{"compound": "amorphous InGaZnO4", "system": "Zn atom (bonded to 5 O; 3.97 Å from the defect) at interstitial H (charge -1; as a hydroxyl; nearest metals Ga at 2.3 Å, Ga at 2.4 Å, Zn at 2.4 Å, In at 2.6 Å and Zn at 2.7 Å)", "method": "DFT (r2SCAN)", "remark": "not checked against measurements; a learned potential made the glass; it may ionize in a larger cell; metals trap two of the electrons, and in HSE06 such forms are almost never as stable as charge +1; includes a lasting rearrangement of the glass; without the cell's charged background, about 0.2 eV higher per unit of positive charge; with the core hole its sign may differ", "initial-state zinc 1s core-electron binding energy minus its mean value in the film without defects [eV]": 0.04, "initial-state Zn 1s core-level binding energy shift relative to the same atom in the defect-free structure [eV]": 0.00}